{"compound": "gas-phase reaction Mg(dmamp)2 → Mg(dmamp) + dmamp", "system": "dmamp: 1-dimethylamino-2-methyl-2-propoxo", "method": "a collision-limit estimate on ωB97M-V//PBE0-D3(BJ)", "remark": "not checked against measurements", "log10 of an upper bound on the high-pressure rate constant in s⁻¹ at 200 °C": -33.3, "log10 of an upper bound on the high-pressure rate constant in s⁻¹ at 300 °C": -23.7, "log10 of an upper bound on the high-pressure rate constant in s⁻¹ at 400 °C": -16.9}
{"compound": "gas-phase reaction SiCl(NH2)3 → Si(NH2)3 + Cl", "method": "a collision-limit estimate on ωB97M(2)//PBE0-D3(BJ)", "remark": "not checked against measurements", "log10 of an upper bound on the high-pressure rate constant in s⁻¹ at 200 °C": -38.1, "log10 of an upper bound on the high-pressure rate constant in s⁻¹ at 300 °C": -28.5, "log10 of an upper bound on the high-pressure rate constant in s⁻¹ at 400 °C": -21.7}
{"compound": "gas-phase reaction TiCl3(SH) → TiCl3 + SH", "method": "a collision-limit estimate on ωB97M(2)//PBE0-D3(BJ)", "remark": "not checked against measurements", "log10 of an upper bound on the high-pressure rate constant in s⁻¹ at 200 °C": -13.4, "log10 of an upper bound on the high-pressure rate constant in s⁻¹ at 300 °C": -8.1, "log10 of an upper bound on the high-pressure rate constant in s⁻¹ at 400 °C": -4.4}
{"compound": "the gas-phase reaction Ru(EtCp)Et(CO)2 → Ru(EtCp)Et(CO) + CO", "method": "a collision-limit estimate on r2SCAN-D4//PBE0-D3(BJ)", "remark": "not checked against measurements", "log10 of an upper bound on the high-pressure rate constant in s⁻¹ at 200 °C": -1.2, "log10 of an upper bound on the high-pressure rate constant in s⁻¹ at 300 °C": 2.1, "log10 of an upper bound on the high-pressure rate constant in s⁻¹ at 400 °C": 4.5}